Calculations on Hf3ZrCo4Zn4 (Cm, no. 8) with GGA-PBEsol yield a cell volume per atom of 14.6 Å³/atom.
With SevenNet-0 (machine-learned potential), we obtain for La3NdS4F4 (I4mm, no. 107) a cell volume per atom of 19.0 Å³/atom.
With SevenNet-l3i5 (machine-learned potential), we obtain for Cs2TeO2F4 (C2/m, no. 12) a cell volume per atom of 21.3 Å³/atom.
Calculations on ScPt2Zn (P63/mmc, no. 194) with PET-OMAD-S (machine-learned potential) yield a cell volume per atom of 16.7 Å³/atom.
Calculations on Ba3EuTi4O10 (I4/mmm, no. 139) with MACE-MPA-0 (machine-learned potential) yield a cell volume per atom of 14.8 Å³/atom.
Calculations on Ir6Zn3AlGa2 (Cmmm, no. 65) with HSE yield a cell volume per atom of 13.6 Å³/atom.
With r²SCAN, we obtain for TiMnCo2 (P4/mmm, no. 123) (remark: doubtful) a cell volume per atom of 12.5 Å³/atom.
Calculations on Sr5Mg (P-62m, no. 189) with r²SCAN yield a cell volume per atom of 49.3 Å³/atom.
Calculations on MnNi2O4 (Fd-3m) with GGA-PBEsol (remark: doubtful) yield a cell volume per atom of 9.2 Å³/atom.
Calculations on BaSrPBr (R3m) with PET-OMat-S+D3(BJ) (machine-learned potential) yield a cell volume per atom of 33.8 Å³/atom.
With r²SCAN, we obtain for Sr3InGaSn2 (Imm2, no. 44) a cell volume per atom of 32.6 Å³/atom.
With GGA-PBEsol, we obtain for Zr6FeSn2 (P-62m, no. 189) a cell volume per atom of 20.7 Å³/atom.
With r2SCAN+D3(BJ)-ATM, we obtain for Zr2I2BrCl (P1, no. 1) a cell volume per atom of 29.5 Å³/atom.
Calculations on iridium(IV) fluoride (Fdd2, no. 43) with r²SCAN yield a cell volume per atom of 12.8 Å³/atom.
Calculations on CdHg4SSe4 (Imm2, no. 44) with Stillinger-Weber (force field) yield a cell volume per atom of 27.4 Å³/atom.
Calculations on Y8RuCu2 (C2/m, no. 12) with GGA-PBEsol yield a cell volume per atom of 24.6 Å³/atom.
With r²SCAN, we obtain for Au4Si (C2221, no. 20) a cell volume per atom of 18.3 Å³/atom.
Calculations on LiAuP2 (C2/m) with GGA-PBEsol yield a cell volume per atom of 18.4 Å³/atom.
With BLYP, we obtain for ULa2O6 (P-3m1, no. 164) a cell volume per atom of 15.3 Å³/atom.
Calculations on Sn6Te2Se3 (C2, no. 5) with r²SCAN yield a cell volume per atom of 29.4 Å³/atom.
With r²SCAN, we obtain for Ti9Zn3CN2 (P-3m1, no. 164) a cell volume per atom of 13.9 Å³/atom.
Calculations on zinc tin trioxide (C2, no. 5) with GGA-PBEsol yield a cell volume per atom of 16.7 Å³/atom.
Calculations on CuTeSe (P213, no. 198) with r²SCAN yield a cell volume per atom of 21.8 Å³/atom.
Calculations on HfV3Co4Si4 (Pm, no. 6) with r²SCAN yield a cell volume per atom of 12.4 Å³/atom.